DFT results

crystal  system  theory  remark  first adiabatic ionization energy [eV]
gaseous La(NH2)  name: amidolanthanum  B2GP-PLYP-D3(BJ)//ωB97X-D3(BJ)  not checked against measurements  5.35
gaseous HNC  name: hydrogen isocyanide  r2SCAN-D4//ωB97X-D3(BJ)  -  11.87